First-principles data

According to hybrid DFT (HSE06), Ag1 F3 Hg1 (R3c, rhombohedral) has a calculated least direct gap of 1.65 eV.

At the DFT (r2SCAN) level, Ba2 O4 Rh1 (I4/mmm, tetragonal) shows a density of 6.86 g/cm³, an energy above competing phases of 10 meV/atom, a cohesive energy of 5.13 eV/atom and a states at Fermi level of 0.40 per eV per atom.

At the hybrid DFT (HSE06) level, aluminum niobate (C2/m, monoclinic) shows a calculated band gap of 3.2 eV.

At the r²SCAN+U level, Fe2 O6 W1 (P42/mnm, tetragonal) shows a magnetic moment of 0.0 μB/atom.

According to DFT (r2SCAN), Ca2 Mo1 O4 (Pbca, orthorhombic) has a formation energy of -2.7 eV/atom.

According to DFT (r2SCAN), N2 Sc3 Zn1(10-10) (P63/mmc, hexagonal) has a surface energy of 1.2 J/m2.

According to DFT (r2SCAN), Ga4 Ge2 Mn3 (C2, monoclinic) has a formation energy of 0.0 eV/atom.

According to DFT (r2SCAN), Lu3Mn4Ge4 (Immm) has a density of 8.63 g/cm³, an energy above competing phases of -16 meV/atom, a cohesive energy of 4.37 eV/atom and a states at Fermi level of 0.60 per eV per atom.

At the DFT (r2SCAN) level, Al7 Mg6 (R-3m, rhombohedral) shows a bulk modulus of 61 GPa.

According to r²SCAN+rVV10, Ba1 Bi2 O16 W4 (C2/c, monoclinic) has a magnetic moment of 0.0 μB/atom.

At the DFT (r2SCAN) level, Li1 Pr1 Sb1 (Pnma, orthorhombic) shows a volume of 25 Å³/atom.

According to DFT (r2SCAN), Ir1 La2 O6 (P21/c, monoclinic) has a largest atomic moment of 1.11 μB, a magnetisation of 0.00 T and a lead of parallel spins over the best other order of -21 meV per magnetic atom.

At the DFT (r2SCAN) level, ThCr2Si2-type ScCo2Si2(103) (non-spin-polarized) shows a surface energy of 2.1 J/m2.

According to r²SCAN+U, O4 Ti2 V1 (C2221, orthorhombic) has a formation energy of -2.8 eV/atom.

At the DFT (r2SCAN) level, As2 Se2 Te1(010) (P21/c, monoclinic) shows an ionization potential of 5.4 eV.

At the DFT (r2SCAN) level, Co2 Mg1 Si1 (P4/mmm, tetragonal) shows a density of 6.01 g/cm³, an energy above competing phases of 60 meV/atom, a cohesive energy of 4.17 eV/atom and a states at Fermi level of 0.23 per eV per atom.

At the DFT (r2SCAN) level, Al1 Co3 Tc2 (Cmmm, orthorhombic) shows a largest atomic moment of 1.81 μB, a magnetisation of 1.13 T, a size of the spin polarisation at Fermi level of 19 % and a lead of parallel spins over the best other order of 31 meV per magnetic atom.

According to DFT (r2SCAN), Mn3Se2S4 (P3m1) has a bulk modulus of 25 GPa.

At the DFT (r2SCAN) level, Ti3Ni4As4 (Immm) shows a bulk modulus of 164 GPa.

At the DFT (r2SCAN) level, TiW3 (Fm-3m) shows a bulk modulus of 262 GPa.

At the G0W0 from HSE06 level, La3SbN2 (Pmmn) shows a least direct gap by G0W0 from HSE06 of 0.32 eV and an excess of the least direct gap over the band gap by G0W0 from HSE06 of 0.00 eV.

According to DFT (r2SCAN), As1 Cu1 Ge1 Hf1 (P4/nmm, tetragonal) has a volume of 16 Å³/atom.

At the DFT (r2SCAN) level, the (01-12) surface of Ag3BiTe3 (R-3) shows a surface energy of 0.2 J/m2.

At the r²SCAN+U+rVV10 level, Ba1 O8 V3 (P21/m, monoclinic) shows a calculated least direct gap of 1.71 eV.